{"compound": "anatase TiO2", "space_group": "I41/amd", "system": "Br on O's site", "method": "DD-RSH-CAM", "minimum Br–O interatomic distance in charge state +5 [Å]": 1.93, "Br dopant offset from the lattice site at q = +5 [Å]": 2.72}